amorphous Ga-Zn-O with Ga:Zn = 1:5, interstitial H (charge 0; as H on metal; nearest metals Zn at 1.7 Å, Zn at 1.8 Å, Zn at 3.0 Å, Zn at 3.2 Å and Zn at 3.3 Å)
functional: HSE06 on r2SCAN geometries
remark: not checked against measurements; a learned potential made the glass; this form is never the stable one in HSE06
standard deviation σ of the entire In, Ga and H hyperfine pattern in ESR: 13.2 mT
square root of the second central moment of the full EPR spectrum due to In, Ga and H hyperfine interactions without the nucleus contributing most: 0.3 mT
normalized participation ratio of the spin density (~150-atom cell): 0.044

amorphous In-Ga oxide (In:Ga = 2:1), O vacancy holding one H (charge 0; as H on metal; the missing O was bonded to 2 In and 2 Ga; nearest metals Ga at 1.9 Å, Ga at 2.1 Å, In at 2.2 Å, In at 2.6 Å and Ga at 3.4 Å)
functional: r²SCAN
remark: not checked against measurements; a learned potential made the glass; it may ionize in a larger cell; this form is never the stable one in HSE06
standard deviation σ of the entire In, Ga and H hyperfine pattern in ESR: 460.8 mT
square root of the second central moment of the full EPR spectrum due to In, Ga and H hyperfine interactions without the nucleus contributing most: 36.2 mT
normalized participation ratio of the spin density (~180-atom cell): 0.041

amorphous indium gallium zinc oxide with an atomic ratio of In:Ga:Zn = 1:3:6, O vacancy (charge +1; the missing O was bonded to 1 Ga and 2 Zn; nearest metals Zn at 1.6 Å, Ga at 1.8 Å, Zn at 2.4 Å, Zn at 2.6 Å and Ga at 2.8 Å)
functional: HSE06 on r2SCAN geometries
remark: not checked against measurements; a learned potential made the glass; this form is never the stable one in HSE06
standard deviation σ of the entire In, Ga and H hyperfine pattern in ESR: 70.5 mT
square root of the second central moment of the full EPR spectrum due to In, Ga and H hyperfine interactions without the nucleus contributing most: 4.0 mT
normalized participation ratio of the spin density (~150-atom cell): 0.041

amorphous InGaZnO4 cooled from the melt at 3 K/ps, O vacancy (charge +1)
functional: r²SCAN
remark: not checked against measurements; a learned potential made the glass; such forms are almost never the stable ones; some sites may ionize in a larger cell
σ of the entire EPR pattern (In, Ga and H hfs), avg. of 30 sites: 178.8 mT
lowest root-mean-square width of the overall ESR hyperfine envelope from In, Ga and H nuclei among 30 sites: 45.0 mT
greatest overall electron spin resonance rms line width due to In, Ga and H hyperfine structure among 30 sites: 646.5 mT
1σ scatter over 30 sites in the square root of the second central moment of the full ESR spectrum from In, Ga and H hyperfine splittings: 159.2 mT

amorphous Ga-Zn-O with Ga:Zn = 1:2, O vacancy (charge +1; the missing O was bonded to 1 Ga and 2 Zn; nearest metals Zn at 1.4 Å, Ga at 1.8 Å, Zn at 3.0 Å, Zn at 3.3 Å and Ga at 3.4 Å)
functional: LAK on r2SCAN geometries
remark: not checked against measurements; a learned potential made the glass; this form is never the stable one in HSE06
standard deviation σ of the entire In, Ga and H hyperfine pattern in ESR: 80.2 mT
square root of the second central moment of the full EPR spectrum due to In, Ga and H hyperfine interactions without the nucleus contributing most: 0.9 mT
normalized participation ratio of the spin density (~160-atom cell): 0.041

amorphous indium gallium zinc oxide with an atomic ratio of In:Ga:Zn = 3:2:1, O vacancy (charge +1; the missing O was bonded to 1 In, 1 Ga and 1 Zn; nearest metals Ga at 1.9 Å, Zn at 2.5 Å, In at 2.6 Å, In at 3.1 Å and Ga at 3.4 Å)
functional: LAK on r2SCAN geometries
remark: not checked against measurements; a learned potential made the glass; it may ionize in a larger cell; this form is never the stable one in HSE06
standard deviation σ of the entire In, Ga and H hyperfine pattern in ESR: 108.1 mT
square root of the second central moment of the full EPR spectrum due to In, Ga and H hyperfine interactions without the nucleus contributing most: 21.8 mT
normalized participation ratio of the spin density (~170-atom cell): 0.031

amorphous In-Zn oxide (In:Zn = 1:5), O vacancy (charge +1; the missing O was bonded to 4 Zn; nearest metals Zn at 1.8 Å, Zn at 2.1 Å, Zn at 2.3 Å, Zn at 2.6 Å and Zn at 3.6 Å)
functional: HSE06 on r2SCAN geometries
remark: not checked against measurements; a learned potential made the glass; it may ionize in a larger cell; this form is never the stable one in HSE06
standard deviation σ of the entire In, Ga and H hyperfine pattern in ESR: 5.9 mT
square root of the second central moment of the full EPR spectrum due to In, Ga and H hyperfine interactions without the nucleus contributing most: 3.7 mT
normalized participation ratio of the spin density (~150-atom cell): 0.075

Ga2O3 with an amorphous structure, O vacancy (charge +1; the missing O was bonded to 3 Ga; nearest metals Ga at 1.7 Å, Ga at 2.0 Å, Ga at 2.8 Å, Ga at 3.1 Å and Ga at 3.4 Å)
functional: r²SCAN
remark: not checked against measurements; a learned potential made the glass; it may ionize in a larger cell; this form is never the stable one in HSE06
standard deviation σ of the entire In, Ga and H hyperfine pattern in ESR: 83.9 mT
square root of the second central moment of the full EPR spectrum due to In, Ga and H hyperfine interactions without the nucleus contributing most: 50.3 mT
normalized participation ratio of the spin density (~180-atom cell): 0.053

amorphous indium gallium zinc oxide with an atomic ratio of In:Ga:Zn = 1:2:1, O vacancy (charge +1; the missing O was bonded to 1 In and 2 Ga; nearest metals Ga at 1.7 Å, In at 1.8 Å, Ga at 2.8 Å, Zn at 3.3 Å and Ga at 3.4 Å)
functional: r²SCAN
remark: not checked against measurements; a learned potential made the glass; this form is never the stable one in HSE06
standard deviation σ of the entire In, Ga and H hyperfine pattern in ESR: 235.7 mT
square root of the second central moment of the full EPR spectrum due to In, Ga and H hyperfine interactions without the nucleus contributing most: 46.9 mT
normalized participation ratio of the spin density (~170-atom cell): 0.050

amorphous indium gallium zinc oxide with an atomic ratio of In:Ga:Zn = 1:1:4, O vacancy (charge +1; the missing O was bonded to 4 Zn; nearest metals Zn at 1.9 Å, Zn at 1.9 Å, Zn at 2.7 Å, Zn at 2.7 Å and Zn at 3.4 Å)
functional: r²SCAN
remark: not checked against measurements; a learned potential made the glass; it may ionize in a larger cell; this form is never the stable one in HSE06
standard deviation σ of the entire In, Ga and H hyperfine pattern in ESR: 14.4 mT
square root of the second central moment of the full EPR spectrum due to In, Ga and H hyperfine interactions without the nucleus contributing most: 10.3 mT
normalized participation ratio of the spin density (~160-atom cell): 0.059

amorphous In-Ga-O with In:Ga = 1:2, O vacancy (charge +1; the missing O was bonded to 4 In; nearest metals In at 2.2 Å, In at 2.3 Å, In at 2.3 Å, Ga at 3.3 Å and Ga at 3.6 Å)
functional: LAK on r2SCAN geometries
remark: not checked against measurements; a learned potential made the glass; it may ionize in a larger cell; this form is never the stable one in HSE06
standard deviation σ of the entire In, Ga and H hyperfine pattern in ESR: 277.5 mT
square root of the second central moment of the full EPR spectrum due to In, Ga and H hyperfine interactions without the nucleus contributing most: 124.1 mT
normalized participation ratio of the spin density (~180-atom cell): 0.067

amorphous indium gallium zinc oxide with an atomic ratio of In:Ga:Zn = 2:1:2, O vacancy (charge +1; the missing O was bonded to 1 In, 1 Ga and 1 Zn; nearest metals Zn at 1.8 Å, In at 1.9 Å, Ga at 2.4 Å, Zn at 3.0 Å and In at 3.3 Å)
functional: r²SCAN
remark: not checked against measurements; a learned potential made the glass; this form is never the stable one in HSE06
standard deviation σ of the entire In, Ga and H hyperfine pattern in ESR: 95.0 mT
square root of the second central moment of the full EPR spectrum due to In, Ga and H hyperfine interactions without the nucleus contributing most: 12.8 mT
normalized participation ratio of the spin density (~160-atom cell): 0.059